Simulation summary

Within optB88-vdW//rev-vdW-DF2, adsorbed SiF on the (110) surface of tungsten (1.14 nm² cell) (remark: the program warned about an electronic state) is found to have a Ē_f per adsorbate (θ = 13.2 nm⁻², zero of energy: HF(g), SiH₄(g), H₂(g)) of -2.02 eV.

Within r²SCAN+rVV10, a shorted capacitor of polar (Pca21) Hf0.5Zr0.5O2 (001) between IrAl(110) electrodes (8 cation planes thick, ordered alloy, CsCl-type IrAl strained to fit the film, abrupt single-domain model, polarization counted from cubic fluorite, polarized from bottom to top, with one O moved from the film's outermost layer into the electrode at the bottom interface, one per 79 Å², neutral cell, planes counted from the interface that the polarization points away from) (remark: not checked against measurements) is found to have a layer-resolved density of states at E_F for cation layer 7 of 0.0032 per eV per cation and a layer-resolved density of states at E_F for cation layer 8 of 0.057 per eV per cation.

H₃PO₄-mediated aqueous-phase hydrolysis of the Si–N linkage in Si(NH₂)-NH at one vertex of a cage-like silicon nitride cluster, Si₄(NH)₆, carrying H at its other vertices (3 further explicit waters, etchant at 1 mol/L, associative path) was studied in PBE0-D3(BJ)/SMD//B3LYP-D4 (remark: this method missed its lab check; ωB97M-V's Si-N barriers are far below those from measured etch rates), where its largest free energy barrier at 25 °C measured from the reactants or any preceding minimum equals 20.2 kJ mol⁻¹ and its per-bond log10 TST rate (rate in s⁻¹) for 1 M etchant at T = 25 °C equals 9.3.

Within harmonic transition-state theory on rev-vdW-DF2, AlHBr* → AlH* + Br* on Al/Sc-terminated Al₃Sc(111) (remark: this method missed its lab check on barriers) is found to have a 200 °C forward rate constant, log10(k/s⁻¹) of 10.4, a 300 °C forward rate constant, log10(k/s⁻¹) of 10.8, a 400 °C forward rate constant, log10(k/s⁻¹) of 11.1 and a log10 k_b (s⁻¹ per site, unit coverages) at 300 °C of 10.2.

A C atom (bonded to 3 H and S) of intact adsorbed MeSO3H on Ru(0001) surface with a 1/4 ML p(2×2) oxygen adlayer in hcp hollow sites (coverage 0.99 per nm²) was studied in PBEsol ΔSCF on r²SCAN+rVV10 geometries (remark: not checked against measurements; at best metastable, as a reacted form is lower), where its core-level C 1s binding-energy shift (relative to C bonded to 3 H and S in gaseous MeSO3H, after adding the adsorbate-free surface's work function) equals -1.52 eV.

The point defect Cdᵢ in c-elemental silicon (charge +1, spin 1/2, about Td symmetry, nucleus: Si with 4 Si at 2.34 to 2.47 Å and 1 Cd at 2.54 Å, 2.54 Å from the atom with the most spin, mean of 4 alike) was studied in PBEsol on HSE06 geometries (remark: this charge is never the stable one; probably depends on the cell's size; the isotropic part lacks core polarization), where its ²⁹Si a_iso equals -50.6 MHz and its axial spin-dipolar term b of the ²⁹Si A-tensor (A∥ = a_iso + 2b) equals 0.30 MHz.

the aqueous conversion of [Ce(C6H4O2)(H2O)7]⁺ (tricapped trigonal prismatic, doublet, ligand bound by 2 phenolic O) to [Ce(C6H4O2)(H2O)7]⁺ (dodecahedral, doublet, ligand bound by 1 phenolic O) (ligand, in any protonation state: catecholate) was studied in PBE0-D3(BJ)/SMD//B3LYP-D4 with no outer waters (remark: not checked against measurements), where its change in standard Gibbs free energy at 25 °C equals 11.7 kJ mol⁻¹.

Within r²SCAN-D4//ωB97X-D3(BJ), the electron-induced heterolysis WO(NH₂) → WO⁺ + NH₂⁻ in the gas phase (remark: not checked against measurements) is found to have a thermochemical onset at 0 K of 11.31 eV.